MgHf14N14Cl14 (R-3), (0001) surface by DFT-r2SCAN -> surface energy 0.12 J/m2